| crystal | symmetry | system | method | remark | result | measured |
|---|---|---|---|---|---|---|
| rock-salt AgCl | Fm-3m | - | r2SCAN | - | calculated direct gap Eg,dir 3.529 eV | smallest direct gap 5.15 eV |
| orthorhombic ordered SnS0.5Se0.5 | Pmm2 | - | PBE | - | mean atomic volume 26.8 Å³ per atom | - |
| trigonal Ti3Ta3Ru4Cu2 | P-3m1 | (0001)-plane biaxial strain: -1.2% | r2SCAN | - | (0001) out-of-plane strain 1.148 % | - |
| monoclinic ordered In0.5Sc0.25Al0.25N | Pm | - | PBE | - | electron effective mass 0.19 m0 | - |
| trigonal ordered Zn0.5Hg0.5Te | P3m1 | same cell size and shape as CdHgTe2 | PET-MAD-S 1.6 (machine-learned potential) | - | B0 24 GPa | - |
| tetragonal LSAO | I4mm | - | PBE | - | mean atomic volume 13.0 Å³ per atom | - |
| NbWCo6 | P-6m2 | - | PET-OMat-S (machine-learned potential) | - | lowest zone-centre optic mode frequency (negative when imaginary) 113.2 cm⁻¹ | - |
| Cu3PAs | Pmm2 | - | PBEsol | - | formation enthalpy 0.08 eV atom⁻¹ | - |
| monoclinic Cr2Sb2Fe2O9 | P21/c | - | PBE+U | - | unit-cell parameter a 6.063 Å; unit-cell edge length b 8.317 Å; c 8.138 Å; interaxial angle β in the conventional cell 90.10 ° | - |
| cubic tetranickel nitride | Pm-3m | (110)-plane biaxial strain: +1% | PBE | - | DOS near EF (about ±0.2 eV) 1.595 states/eV per atom; spin polarization around the Fermi energy -62.18 %; max. atomic spin moment ms 0.716 μ_B; total energy per atom referenced to zero strain 1.460 meV/atom; mean biaxial stress (tension positive) 2.335 GPa | - |
| orthorhombic ordered W0.5Mo0.5O3 | Pmn21 | (010)-plane biaxial strain: +2% | rev-vdW-DF2 | - | mean atomic volume 12.9 Å³ per atom | - |
| tetragonal ZrSi3O8 | P-4m2 | - | PBEsol | doubtful | electron effective mass 1.44 m0 | - |
| monoclinic Ti2IrPdSi4 | Pm | (001)-plane biaxial strain: +1.5% | r2SCAN | - | DOS near EF (about ±0.2 eV) 0.481 states/eV per atom; total energy per atom referenced to zero strain 2.212 meV/atom; mean biaxial stress (tension positive) 1.690 GPa | - |
| monoclinic Fe2Ge2O7 | C2/m | - | r2SCAN | - | magnetization M 0.00 Bohr magnetons per atom | - |
| Ni4SiGe3 | Cm | - | PBEsol | - | calculated E_gap 0.00 eV | - |
| trigonal ordered CuIn0.5Al0.5O2 | P-3m1 | - | PBE | - | elastic constant C33 407.3 GPa; elastic constant C44 25.45 GPa; Poisson's ratio νH in the Hill approximation 0.349; longitudinal wave speed cL in a polycrystal 5.944 km/s; speed of sound (shear waves, polycrystal) 2.865 km/s; Debye temperature ΘD from the average sound velocity 416.2 K | - |